DFT results

| Compound | Symmetry | System | Functional | Result |
|---|---|---|---|---|
| half-Heusler NdNiBi | - | - | HSE06 | magnetic moment 1.1 μ_B/atom |
| Sc2FeZn4Ge2 | I4/mmm | non-spin-polarized | LDA | D(E) averaged from about 0.4 eV below to about 0.4 eV above EF 0.724 states/eV per atom |
| Ni2AgCu5 | C2/m | - | PBEsol | a-axis length 16.70 Å; b-axis lattice constant 2.567 Å; c 4.401 Å; density 9.586 g/cc; average nearest-neighbor distance 2.486 Å; lattice angle β of the conventional cell 94.44 degrees |
| NiTa2Cl12 | P-1 | -3.6% uniaxial deformation along [100], cell otherwise fixed | rVV10 | maximum site-projected spin moment 1.463 μB; energy relative to the unstrained structure 5.011 meV per atom; stress along the uniaxial loading direction (positive for tension) -2.014 GPa |
| Mg2SeS | P-4m2 | -1% uniaxial strain along [100] | PBEsol | energy relative to the unstrained structure 0.368 meV per atom; stress along the uniaxial loading direction (positive for tension) -0.480 GPa |
| Mg2HgS2Te | Cm | - | CAM-B3LYP | calculated bandgap 4.6 eV |
| O | I4/mmm | - | LDA | D(E) averaged from about 0.2 eV below to about 0.2 eV above EF 0.344 states/eV per atom; avg. Fermi velocity vF 6.177 10⁵ m/s |
| CaCdCu4O6 | Pmm2 | - | vdW-DF-cx | D(E) averaged from about 0.4 eV below to about 0.4 eV above EF 0.292 states/eV per atom |